First-principles data

With r2SCAN meta-GGA, we obtain for AlRh₄Mg₃ (#123) a free-carrier plasma energy without interband screening of 6.25 eV, a smallest principal value of unscreened ħω_p of 5.36 eV, a plasmonic quality factor −ε1/ε2 at 633 nm of 0.45, a solar absorptance αs (opaque) of 34 %, a luminous transmittance of a 10 nm thick film of 34 % and an average imaginary part of the interband relative permittivity (800–2500 nm) of 19. Calculations on ZrI₂Br (#63) with r2SCAN+rVV10 yield an average volume per atom of 35.9 Å3/atom. With r2SCAN meta-GGA, we obtain for Ba₃GdB₃O₉ (#148) a magnitude of the B quadrupole coupling constant of 2.59 MHz and a highest pure quadrupole resonance frequency of boron of 1.30 MHz. With r2SCAN meta-GGA, we obtain for Y2ZnRhO6 (P21/c) an electron effective mass along the b axis of 6.5 m0 and an electron effective mass at 20° from [101] of 28 m0.